Simulation summary

When Sc5SbBi4 [Immm] is calculated with HSE06 hybrid DFT, the average volume per atom is 26.6 Å3/atom. When KCd2InSe2S2 [Fmm2, #42] is calculated with r2SCAN meta-GGA, the average volume per atom is 28.8 Å3/atom.